Calculated properties

Within optB88-vdW//r2SCAN+rVV10, the reaction TiBr4 → TiBr3* + Br* at a full inhibitor layer of aniline (bound by aniline → C6H6N* + ½ H2; 1.9 per nm²) on bare Ru(0001) (1.57 nm² cell) (remark: not checked against measurements; from a constrained structure, not a true saddle) is found to have a ΔE$_{TS}$ (vs. separated reactants) of -3.29 eV and a change in transition-state energy due to the inhibitor (inhibited − uninhibited, most favorable site on each) of 0.30 eV.

Within r2SCAN+rVV10, the reaction Mo(MeCp)(CO)2(NO) → O* + C8H7MoNO2* (Mo(MeCp)(CO)2(NO) = dicarbonyl(methylcyclopentadienyl)(nitrosyl)molybdenum) at a full inhibitor layer of aniline (bound by aniline → C6H6N* + ½ H2; 4.5 per nm²) on clean (100)-oriented TiN surface (1.78 nm² cell) (remark: not checked against measurements; from a constrained structure, not a true saddle) is found to have a ΔE$_{TS}$ (vs. separated reactants) of 2.95 eV and a change in transition-state energy due to the inhibitor (inhibited − uninhibited, most favorable site on each) of 5.46 eV.

Within optB88-vdW//r2SCAN+rVV10, the reaction Hf(NMe2)4 → C8H23HfN4* + H* (by C-H scission; Hf(NMe2)4 = tetrakis(dimethylamido)hafnium) at a full inhibitor layer of 1-octanethiol (bound by OctSH → C8H17S* + ½ H2; 6.1 per nm²), less one molecule per cell, on clean W(110) surface (1.48 nm² cell) (remark: not checked against measurements; from a constrained structure, not a true saddle; the inhibitors move aside, over an unknown barrier) is found to have a ΔE$_{TS}$ (vs. separated reactants) of 4.61 eV, a reaction barrier from the adsorbed state of 5.41 eV and a change in transition-state energy due to the inhibitor (inhibited − uninhibited, most favorable site on each) of 7.54 eV.

The reaction Hf(NMe2)4 → HfC8H24N4(H)* (in which the surface's O-H bond parts, with what it took from the surface in brackets; Hf(NMe2)4 = tetrakis(dimethylamido)hafnium) at a full inhibitor layer of butanoic acid (bound by nPrCOOH + OH* → C4H7O2* + H2O; 5.0 per nm²), less one molecule per cell, on a-HfO$_2$ with a surface OH coverage of 6.7 per nm² (1.19 nm² cell) was studied in optB88-vdW//r2SCAN+rVV10 (remark: not checked against measurements; one patch of a glass that a learned potential made), where its ΔE$_{TS}$ (vs. separated reactants) equals -0.09 eV and its reaction barrier from the adsorbed state equals 1.05 eV.

The reaction [C4H9S]* + Ru(C6H6)(chd) → [C4H9S]Ru(C6H6)* + chd (Ru(C6H6)(chd) = (benzene)(1,3-cyclohexadiene)ruthenium) at a full inhibitor layer of butanethiol (bound by BuSH → C4H9S* + ½ H2; 6.1 per nm²), less one molecule per cell, on clean Cu(111) surface (1.48 nm² cell) was studied in rev-vdW-DF2//r2SCAN+rVV10 (remark: not checked against measurements; from a constrained structure, not a true saddle; its electronic state is in doubt), where its ΔE$_{TS}$ (vs. separated reactants) equals 4.01 eV and its reaction barrier from the adsorbed state equals 4.52 eV.

The reaction CoCp(CO)2 → Co(C5H5)(CO)* + CO (CoCp(CO)2 = dicarbonyl(cyclopentadienyl)cobalt) at a full inhibitor layer of acetic acid (bound by AcOH + OH* → C2H3O2* + H2O; 0.7 per nm²) on methylated amorphous SiO2 (a model of SiOCH), with 2.8 Si-CH3 and 1.4 OH per nm² (1.45 nm² cell) was studied in ωB97M-V//r2SCAN+rVV10 (remark: not checked against measurements; its electronic state is in doubt; one patch of a glass that a learned potential made; the slab may have a lower form), where its ΔE$_{TS}$ (vs. separated reactants) equals 0.87 eV, its reaction barrier from the adsorbed state equals 1.69 eV and its change in transition-state energy due to the inhibitor (inhibited − uninhibited, most favorable site on each) equals -0.16 eV.